## an adatom of H on free-standing monolayer 1T-HfSe2
DFT-HSE06 results
remark: a carrier spreads over the cell; such sites, shapes and spins missed their lab check
total spin magnetisation (q = 0): 1 μB
d_min(H–Se) in charge state 0: 1.46 angstrom
z(H) − z(outer atomic plane), charge state q = 0: 1.33 angstrom
net Bader charge of H in the 0 charge state: -0.01 e

## reaction HI* + Cl* → HCl* + I* on Ru(0001) precovered with 7.9 Cl per nm², 1.02 nm² cell
harmonic transition-state theory on r2SCAN+rVV10//rev-vdW-DF2 results
remark: the same calculation in rev-vdW-DF2 missed its lab check on clean surfaces' barriers; an adsorbed state may be short-lived; the barrier may be too high, as the path starts above the reactants' lowest state
common logarithm of the rate constant of the forward reaction in s⁻¹ per site, at 200 °C and unit coverages: 2.8
common logarithm of the rate constant of the forward reaction in s⁻¹ per site, at 300 °C and unit coverages: 4.3
common logarithm of the rate constant of the forward reaction in s⁻¹ per site, at 400 °C and unit coverages: 5.3

## Ag solute atom in the [001]-tilt Σ5 (210) symmetric grain boundary of bcc Mo, one solute atom per 0.89 nm²
RPBE results
remark: only its sign in r2SCAN was checked against measurements
Rice-Wang strengthening energy per solute atom (positive = strengthening, negative = embrittling), solute left at its as-cleaved site: -0.48 eV

## gas-phase reaction AlH2(iPr-amd) → AlH2(CH3CH(CH3)NC(CH3)NCHCH3) + CH3, iPr-amd: N,N'-diisopropylacetamidinate
optB88-vdW//PBE0-D3(BJ) results
remark: not checked against measurements; a structure keeps a stray imaginary mode
molar reaction enthalpy at 298 K: 296.1 kJ/mol

## a-InGaZnO (In:Ga:Zn = 10:1:1), O atom (bonded to 3 In; 2.95 Å from the defect) at an O vacancy holding one H (charge +1; as H on metal; the missing O was bonded to 4 In; nearest metals In at 2.2 Å, In at 2.2 Å, In at 2.5 Å, In at 3.1 Å and Zn at 3.4 Å)
DFT-r2SCAN results
remark: not checked against measurements; a learned potential made the glass; without the cell's charged background, about 0.2 eV higher per unit of positive charge; with the core hole its sign may differ
O 1s binding energy shift in the initial-state approximation, relative to the O mean in the pristine film: -0.10 eV
initial-state oxygen 1s core-electron binding energy minus that of the same atom without the defect: -0.10 eV

## amorphous HfO2 surface with an OH density of 6.7 nm⁻², 2,2,6,6-tetramethyl-3,5-heptanedione (enol) adsorbed, 2.39 nm² cell
rev-vdW-DF2//r2SCAN+rVV10 results
remark: not checked against measurements; one patch of a glass that a learned potential made
non-dissociative adsorption energy (negative if bound): -1.34 eV

## otherwise H-covered Ge(001)-2×1, strained by +1.5% in its plane, reaction Cl* + H* → HCl(g) (recombinative desorption) with one atom from each of two neighbouring top atoms that aren't dimerised (GeH-Cl and GeH-H), 2.64 nm² cell
RPBE//r2SCAN+rVV10 results
remark: r2SCAN+rVV10 missed its lab check on barriers; a lower path may exist
activation energy barrier (Ea): 1.70 eV
reverse barrier height with respect to the products in their adsorbed state: 1.47 eV

## Hf0.5Zr0.5O2 in the polar orthorhombic Pca2_1 structure with Gd replacing 6.25% and Sc replacing 6.25% of the cations, charge-balanced by vacancies on 3.12% of the O sites, stress-free, one quasi-random Hf14Zr14Gd2Sc2O62 cell, single domain, axis 1 the long one and 3 along the polarization as counted from fluorite
DFT-HSE06 results
remark: not checked against measurements; the polar phase is strongly distorted
e31: 0.21 C/m²
e32: -0.52 C/m²
e15: 0.21 C/m²
e24: 0.82 C/m²

## InAs (F-43m), Y on In's site at the antiphase boundary on (110), after sliding sideways from the ideal structure, charge 0
DFT-r2SCAN results
net atomic charge of Y from Bader analysis, site nearest the fault plane: 1.75 e
nearest-neighbour distance of Y at the site closest to the fault plane: 2.739 angstrom
Bader charge of Y far from the fault: 1.82 e
nearest-neighbor distance of Y far from the fault: 2.765 angstrom
relaxation volume far from the fault: 10.6 Å^3

## MgO (Fm-3m), Ga migration by the interstitial mechanism, path: the lowest for long-range travel, charge +3
DFT-PBEsol results
remark: a rival form or path lies close; not checked against measurements
minimum eigenvalue of ΔPij = Pij(saddle) − ⟨Pij(ground state)⟩, averaged over orientations, P being the elastic dipole tensor (positive for expansion): -17.5 eV
intermediate principal component of the activation elastic dipole, saddle point minus orientation-averaged ground state (positive if it expands the crystal): 8.9 eV
largest principal value of the saddle-point elastic dipole tensor relative to the orientationally averaged ground-state dipole tensor (positive for lattice expansion): 10.7 eV

## Cl⁻ production by DEA to gas-phase NHCl with NH as the neutral fragment
ωB97M-V//ωB97X-D3(BJ) results
remark: not checked against measurements
minimum energy thermochemically required for the reaction at 0 K: -0.90 eV

## gas-phase reaction Hf(NH2)(NMe2)3 → Hf(NMe2)3 + NH2
a collision-limit estimate on ωB97M-V//PBE0-D3(BJ) results
remark: not checked against measurements
log10 of an upper bound on the high-pressure rate constant in s⁻¹ at 200 °C: -32.1
log10 of an upper bound on the high-pressure rate constant in s⁻¹ at 300 °C: -23.4
log10 of an upper bound on the high-pressure rate constant in s⁻¹ at 400 °C: -17.4

## reduced-density amorphous InGaZnO4 (ρ = 5.53 g cm⁻³), O atom (bonded to 2 In and 1 Ga; 3.09 Å from the defect) at an O vacancy (charge 0; the missing O was bonded to 1 In, 1 Ga and 2 Zn; nearest metals Ga at 1.6 Å, Zn at 1.8 Å, In at 2.2 Å, Zn at 2.6 Å and Ga at 3.5 Å)
LAK on r2SCAN geometries results
remark: such values missed their lab check; a learned potential made the glass
C_Q(¹⁷O): 3.12 MHz

## a-InGaZnO (In:Ga:Zn = 1:3:6), Zn atom (bonded to 4 O at 1.89 to 2.07 Å), defect-free, quenched sample 2
LAK on r2SCAN geometries results
remark: such values missed their lab check; a learned potential made the glass
electric quadrupole interaction constant C_Q(⁶⁷Zn): 25.8 MHz

## polar orthorhombic HfO2 with both Sn substitution (6.25% of cation sites) and uncompensated O-site vacancies (1.56% of O sites), stress-free, one quasi-random Hf30Sn2O63 cell, uniform polarization reversal with oxygen crossing the cation planes, through Pbcm
r2SCAN+rVV10 results
transition-state volume per cation: 32.38 Å^3
theoretical Eg (at the transition state): 3.20 eV

## C (P6_3/mmc, no. 194), graphitic structure, in shear on (0001) along [2-1-10], other stresses relaxed
r2SCAN+rVV10 results
minimum C–C distance at maximum stress among atoms that are neighbors in the unstrained crystal: 1.42 angstrom
maximum C-C distance at maximum stress among pairs that are neighbors at zero strain: 1.42 angstrom